DFT results

r²SCAN+rVV10 run on LiAgI₂ in No. 156 finished: zz component of the Li electric-field-gradient tensor in its principal axis system = 0.009 ×10²¹ V/m², lithium electric field gradient (EFG) asymmetry parameter = 0.00, magnitude of CQ(Li) = 0.0088 MHz, highest pure quadrupole resonance frequency of lithium = 0.0044 MHz, zz component of the Ag electric-field-gradient tensor in its principal axis system = -0.67 ×10²¹ V/m², silver electric field gradient (EFG) asymmetry parameter = 0.00
r2SCAN run on Ho₃TaO₇ in No. 20 finished: shear modulus G = 91.1 GPa, modulus of elasticity in tension = 229 GPa, Poisson's coefficient ν = 0.26, D_calc = 9.09 g/cm^3, bulk modulus B = 151 GPa, universal anisotropy index (5G_V/GR + KV/KR − 6) = 0.32
GW (G₀W₀@r²SCAN) run on BaCoTeO₆ in No. 5 finished: calculated VBM–CBM gap = 2.01 eV
r2SCAN run on GaSnTaO₆ in No. 163 finished: electron effective mass m* = 0.82 m_0